First-principles data

We ran r2SCAN on the (010) surface of MgSi [P-1] (17.3 Å film) and found that its density of states within about 0.2 eV of the Fermi level is 0.248 states/eV per atom.

When neutral antisite Cd on the S sublattice in CdBe₃SSe₃ [R3m, #160] (cell size N_atoms = 32) is calculated with PBEsol (remark: doubtful), the net spin moment of the cell is 1.998 μB.

When the (100) surface plane of Pb₃Cd₂Te₅ [C2/m, #12] (19.2-Å-thick slab) is calculated with PBE, the electron affinity is 4.38 eV.

We ran SevenNet-0 (machine-learned potential) on In₂Ga₂As₃N [Fmm2, #42] and found that its volume is 23.1 Å³/atom.